crystal & system & method & remark & isotropic hyperfine parameter a for ²⁷Al [MHz] & b(²⁷Al) = (A_∥ − A_iso)/2 [MHz] \\
\hline
AlN & B-on-Al substitution neighboring interstitial N, charge +2, spin 1/2, about Cs symmetry, nucleus: Al with 4 N at 1.85 to 2.09 Å, 2.98 Å from the atom with the most spin, mean of 2 alike & hybrid DFT (HSE06) & the isotropic part lacks core polarization & 28.8 & 4.28 \\
alpha-Al2O3 & Hf-on-Al substitution neighboring a missing Al atom, charge 0, spin 1, about C1 symmetry, nucleus: Al with 6 O at 1.82 to 1.98 Å, 1.93 Å from the atom with the most spin, mean of 2 alike & hybrid DFT (HSE06) & the isotropic part lacks core polarization & -11.9 & 0.63 \\